elementary step CHOH* + * → HCO* + H* on TaSi₂(101̄2) with Si termination; rev-vdW-DF2 (remark: not checked against measurements; the surface itself rearranges); surface reaction energy ΔE, each adsorbate in its own cell: -0.63 eV
the gas-phase dissociative ionization e⁻ + Fe(CO)5 → Fe(CO)4 + CO⁺ + 2 e⁻; B2GP-PLYP-D3(BJ)//ωB97X-D3(BJ) (remark: this method's mean absolute error is over its lab check's limit; the double hybrid and the other functionals disagree; a ground state's spin is unsure; spin-contaminated); E_th (thermochemical, 0 K): 17.39 eV
oxygen vacancy near the GeO₂/Ge(001) interface, 0.6 Å into the amorphous GeO2 from interface 1, total charge 0, reaction: Ge-Ge + H2O → Ge-OH + H-Ge; r2SCAN+rVV10 (remark: one path at one site in one model; an end point may not be fully relaxed; may include a change elsewhere in the stack; not checked against measurements); reverse reaction barrier: 0.97 eV
CH₃C(CH₂)OH* → CH₃C(CH)OH* + H* on Rh(211); optB88-vdW//rev-vdW-DF2 (remark: not checked against measurements); surface reaction energy ΔE, each adsorbate in its own cell: 0.01 eV
CHCC(CH)CHC(ads) → CHCCHC(ads) + CHC(ads) on Ru(101̄5); rev-vdW-DF2; C···C distance in the TS, breaking bond: 1.77 Å; abs(ν_imag) at the TS, rigid slab: 366 cm⁻¹; net Bader charge on the adsorbate in the activated complex: -1.64 e; ΔE_ZPE‡ for the forward reaction: -0.07 eV
clean Ru(0001) vs. a-Si₃N₄, σ(NH₂) = 4.3 nm⁻², σ(NH) = 4.3 nm⁻², initial uptake of bis(ethylcyclopentadienyl)ruthenium after the inhibitor 1,2,4-triazole (100 Pa; a layer with a one-molecule gap in each cell wherever it stays), 10 Pa precursor partial pressure; transition-state theory on optB88-vdW//r2SCAN+rVV10 (no better than guessing on published processes) (remark: r2SCAN+rVV10 missed its lab check on sticking probabilities; first steps on ideal surfaces, not a film's selectivity; one patch of a glass that a learned potential made; the slab has a lower form; this approach missed its lab check on selectivity; uptake on Ru(0001) may be too high; uptake on Si3N4 is rough); log10[uptake rate on Ru(0001) / uptake rate on Si₃N₄] at 150 °C: 20.4; log10[uptake rate on Ru(0001) / uptake rate on Si₃N₄] at 250 °C: 17.2; log10[uptake rate on Ru(0001) / uptake rate on Si₃N₄] at 350 °C: 18.2
W (Im3̄m, No. 229), W-site Li at the energy barrier top for 1/2[111̄] shear on (112); r2SCAN (remark: not checked against measurements); segregation energy at the site closest to the fault plane (negative = bound): -0.697 eV
cubic perovskite BaNbO₃, crystal structure from r2SCAN; LAK; Fermi velocity averaged over the Fermi surface: 6.61 ×10⁵ m/s
3R-MoS₂ (R3m, No. 160), C_Mo; DD-RSH-CAM; maximum stable charge state, q_max: 0.00 e; lowest stable net charge: -2 e
single Cl-for-O substitution in a low-density model of amorphous InGaZnO₄ at 5.24 g/cm³, original O-site coordination: 1 Ga + 2 In at 1.82, 2.15 and 2.19 Å, respectively; HSE06 (remark: a learned potential made the glass; not checked against measurements; one site in one model; includes a lasting rearrangement of the glass); E_CBM - E(1+/1-): -0.46 eV
intact In–O bond close to the interface between amorphous SiO₂ and the amorphous InGaZnO₄ beneath it (model 2), 0.4 Å into the amorphous SiO2 from interface 1, total charge 0, reaction: In-O + H2O → In-OH + H-O; r2SCAN+rVV10 + transition-state theory with a kT/h prefactor (remark: one path at one site in one model; the bonds that change differ from those named; an end point may not be fully relaxed; the start differs between HSE06 and r2SCAN; not checked against measurements); log10 of the ZPE-corrected forward rate constant in s⁻¹ at 125 °C: -5.1; log10 of the ZPE-corrected forward rate constant in s⁻¹ at 400 °C: 2.5
zinc-blende BP (F4̄3m, No. 216), As_P, electrically neutral, 1x10^20 defects/cc; r2SCAN + T-matrix and Boltzmann transport (remark: this method missed its lab check); mean rate of pure mass-difference scattering of phonons by defects at 1.5 THz: 0.075 ns⁻¹; mean rate of pure mass-difference scattering of phonons by defects at 2 THz: 0.26 ns⁻¹; mean rate of pure mass-difference scattering of phonons by defects at 3 THz: 1.7 ns⁻¹; mean rate of pure mass-difference scattering of phonons by defects at 4 THz: 8.6 ns⁻¹; mean rate of pure mass-difference scattering of phonons by defects at 6 THz: 170 ns⁻¹; mean rate of pure mass-difference scattering of phonons by defects at 8 THz: 85 ns⁻¹
Cu2O(100) with 5.6 bridging OH per nm² (a model of copper's native oxide), reaction O-H* + HfCl4 → O-HfCl3* + HCl at a full inhibitor layer of acetic acid (bound by AcOH + OH* → C2H3O2* + H2O; 5.6 per nm²), less one molecule per cell,, 1.43 nm² cell, gas at 10 Pa; transition-state theory on rev-vdW-DF2//r2SCAN+rVV10 (remark: not checked against measurements; an unconfirmed saddle; with estimated vibrations); log10 of the site-normalized net reaction rate in s⁻¹ at 150 °C, with competing channels neglected: -2.3; log10 of the site-normalized net reaction rate in s⁻¹ at 250 °C, with competing channels neglected: 0.3; log10 of the site-normalized net reaction rate in s⁻¹ at 350 °C, with competing channels neglected: 0.4
atomic H adsorbed on Ir(111) precovered with 1.9 acac per nm², 1.61 nm² cell, acac: acetylacetonate; r2SCAN+rVV10//rev-vdW-DF2 (remark: the same calculation in rev-vdW-DF2 missed its lab check on clean surfaces; the clean surface's cell may differ in width); change in adsorption energy relative to the clean surface (positive = weaker binding): 0.04 eV
breakdown of surface-bound AlH(CH₃)₂ to adsorbed AlH(CH₃) and CH₃ fragments on Al-terminated θ-CuAl₂(001) precovered with 21.9 × 10¹⁴ Cu atoms/cm², slab area 1.46 × 10⁻¹⁴ cm² per cell; harmonic transition-state theory on r2SCAN+rVV10//rev-vdW-DF2 (remark: the same calculation in rev-vdW-DF2 missed its lab check on clean surfaces' barriers; the layer has a lower arrangement that the search missed; the surface itself rearranges; counts from the reactant's rearranged layer; the top may be too high, as its layer is in a higher form than the reactant's; the layer is metastable); log10 of the reactive sticking probability at 300 °C: 0.0
β-Si₃N₄(0001) terminated with 6.0 NH₂ and 6.0 NH groups per nm², reaction N-SiCl3* + N2H4 → N-SiCl2(NHNH2)* + HCl (co-reactant's ligand exchange; following N-H* + SiCl4 → N-SiCl3* + HCl; the grafted Si is bonded to one NH of the surface), slab model with a 1.50 nm² lateral cell; transition-state theory on HSE06-D3(BJ)//r2SCAN+rVV10 (remark: r2SCAN+rVV10 missed its lab check on barriers; the products lie above the transition state); log10 of the reaction rate per free site in s⁻¹ from the gas at 1 Torr and 100 °C: -1.4; log10 of the reaction rate per free site in s⁻¹ from the gas at 1 Torr and 200 °C: -1.0; log10 of the reaction rate per free site in s⁻¹ from the gas at 1 Torr and 300 °C: -0.6; log10 of the reaction rate per free site in s⁻¹ from the gas at 1 Torr and 400 °C: -0.4; lg(k/s⁻¹), adsorbed state → TS, at 100 °C: 4.2; lg(k/s⁻¹), adsorbed state → TS, at 200 °C: 6.2
one excess H2O in molecular or dissociated (2 OH) form in a-InGaZnO (In/Ga/Zn = 1/3/2), at a site beside a void where it rests at charge 0 as two hydroxyls, with O bonded to Zn at 2.09 Å, In at 2.27 Å, In at 2.31 Å, and O bonded to Ga at 2.00 Å, Ga at 2.05 Å, Fermi level at the conduction band minimum, against water vapour; DD-PBE0 (remark: a learned potential made the glass; not checked against measurements, and a related check on crystals missed; without dispersion; one site in one model); defect formation energy E^f[X^q] for q = 0: -0.38 eV
elementary step CH₃CH₂CH₃* + * → CH₃CH₂CH₂* + H* on CoSi₂(111) with Si termination; RPBE//rev-vdW-DF2 (remark: not checked against measurements); surface reaction energy ΔE, each adsorbate in its own cell: 0.13 eV
H₂ adsorption on Ge(100)-2×1 with a single Cl on each atom of every dimer, molecular adsorption, coverage 0.78 nm⁻²; r2SCAN+rVV10 (remark: not checked against measurements); adsorption energy, negative when adsorption is favourable: -0.04 eV
a free-standing (001) film of 6 cation layers cut from polar orthorhombic (Pca21) HfO2, polar axis c, with 2 × (O replaced by NH) on each face per 26 Å² cell, faces named by its polarization as cut; LDA on r2SCAN+rVV10 geometries (remark: not checked against measurements; the film left that phase as it relaxed, and what it became depends on the search); area-normalized excess energy ΔE/2A (average of both faces, relative to the crystal and free NH₃ and H₂O at 0 K): 2.925 J m⁻²; total energy referenced to the monoclinic (P21/c) bulk crystal and isolated NH₃ and H₂O at T = 0 K: 845.7 meV per cation
bare AlN(10-10), C atom (in C3H9Si; bonded to 3 H and Si; one of 2 alike) of reacted SiMe3Cl (split into C3H9Si (on Al and N) and Cl (on Al)), coverage 1.08 per nm²; PBEsol ΔSCF on r2SCAN+rVV10 geometries (remark: not checked against measurements; other products may be lower); C 1s CLS (ref.: C bonded to 3 H and 1 Si in gas-phase TMSCl): -1.34 eV
Br-substituted hydroxylated hexagonal La₂O₃(0001) (rearranged OH termination, 7.5 OH replaced per nm²), periodic surface cell, 1.20 nm² in area; r2SCAN+rVV10 (remark: a rebuilt layer, which a real surface needn't reach); Bader charge before modification (mean), lifted surface La bonded to 3 added Br: 2.13 e; mean q_Bader(La) after modification, lifted surface La bonded to 3 added Br atoms: 2.11 e; average length of the intact La–O back bonds before surface modification (lifted surface La bonded to 3 added Br): 2.531 Å; ⟨d(La–O)⟩ after modification (unbroken back bonds, lifted surface La bound to 3 added Br): 2.414 Å
pair of neutral Ag and I atoms in vacuum, zero of energy at infinitely separated atoms, lowest electronic state obtained; scalar-relativistic PBE0 (remark: not checked against measurements); E_int at R = 2.4 Å: -2.491 eV
BiReO₄ (Cmcm, No. 63), geometry optimized at the r²SCAN level, axis convention a < c < b; PBEsol + Boltzmann transport with a constant mean free path (remark: not checked against measurements); transverse Lorentz-force magnetoresistance Δρ/ρ (mean over three axes, B × MFP = 100 T nm): 0.81 %; transverse Lorentz-force magnetoresistance Δρ/ρ (mean over three axes, B × MFP = 1000 T nm): 28 %; longitudinal orbital MR (three-axis average, field × mean free path = 100 T nm): 0.64 %; longitudinal orbital MR (three-axis average, field × mean free path = 1000 T nm): 9.7 %
TaAs (I4₁md, No. 109), free-standing (001) slab, 0.59 nm thick,, thickness: 4 atomic layers, termination: asymmetric (Ta on top), temperature: 300 K, transport axis: in-plane <100> with the higher conductance; RPBE on rescaled r2SCAN geometries (remark: not checked against measurements); conductance per unit width in the ballistic limit: 4.70 G₀/nm; area-specific ballistic conductance G_bal/A: 0.615 ×10¹⁵ S/m²; per-area ballistic conductance ratio (G/A)/(G/A)_bulk: 15.2; σ/σ_bulk (same constant τ): 10.8; percentage of ballistic conductance carried by majority-spin electrons: 61 %
the gas-phase silylation SiCl4 + SiHCl3 → Si2Cl6 + HCl; r2SCAN-D4//ωB97X-D3(BJ) (remark: not checked against measurements); enthalpy of the singlet transition state relative to the separated reactants at 298 K: 269.2 kJ mol⁻¹
the reaction CF3C(O)CC(O)O* → CF3C(O)CCO* + O* on Cu(111); RPBE//rev-vdW-DF2 (remark: not checked against measurements); surface reaction energy ΔE, each adsorbate in its own cell: -0.05 eV
Pd substituting for Mo in free-standing monolayer 2H-MoTe₂; rev-vdW-DF2; favoured charge state q for E_F in the middle of the gap: 0.00 e
wurtzite Al₀.₇₅Sc₀.₂₅N doped with 8.33% Y on the cation sites, (0001) film, in-plane biaxial strain +1%, a single quasi-random Al₃₂Sc₁₂Y₄N₄₈ configuration; r2SCAN+rVV10; effective coordination number of aluminum: 4.0; average length of bonds to Al: 1.917 Å; effective coordination number of yttrium: 4.1; average length of bonds to Y: 2.216 Å; effective coordination number of scandium: 4.0; average length of bonds to Sc: 2.095 Å
c-BN, S_N, μ_i = μ_i(pure element) for every species; HSE06 (remark: not checked against measurements); defect formation energy with E_F halfway between the VBM and CBM: 5.82 eV; favored charge state for the Fermi level at the gap center: 1 e; formation energy E_f of the defect with charge +1 for a Fermi level at the top of the valence band: 2.92 eV
amorphous Al2O3 with 7.2 OH per nm², band of the rock of CH3 bonded to Si (mixed with the antisymmetric Si-C stretch of CH3 bonded to Si; the lower in wavenumber of 2 such; 2 modes per cell) at the reacting site after the step O-H* + SiMe3(NMe2) → O-SiMe3* + HNMe2, 1.1 nm² cell; r2SCAN+rVV10 (remark: not checked against measurements; one small patch, and a learned potential made the glass; the product may have lower forms); infrared intensity I_⊥ (per cell, field perpendicular to the surface plane): 13 km/mol
wurtzite AlN doped with 16.7% Nd on the cation sites, fully relaxed, single Al₄₀Nd₈N₄₈ SQS; LDA (remark: the same calculation in r2SCAN+rVV10 missed its lab check); high-frequency dielectric constant perpendicular to the c axis: 5.42; ε∞ (E ∥ c): 5.53